{"compound": "Sc3InS6", "space_group": "R3, #146", "system": "shells: S 3p", "method": "PBEsol-1/2 on S 3p", "minimum direct gap minus fundamental gap (PBEsol-1/2 on S 3p) [eV]": 0.24}